Calculated properties

Crystal  Space group  System  Method  Result
Hf2 P2 S1  No. 164  -  PBE  unit-cell parameter a 3.913 Å; unit cell dimension c 7.245 Å; D_calc 7.795 g/cc; average nearest-neighbour interatomic distance 2.598 Å; shortest interatomic distance 2.539 Å
Ge1 Pb1 Si14  No. 111  Ga_{Si} center (site 5 of 5), 1 in 28  PBE  unit-cell parameter a 5.557 Å; unit cell dimension c 11.31 Å; mean dopant–neighbour distance over the 4 closest atoms 2.462 Å; relative change in mean atomic volume 0.633 %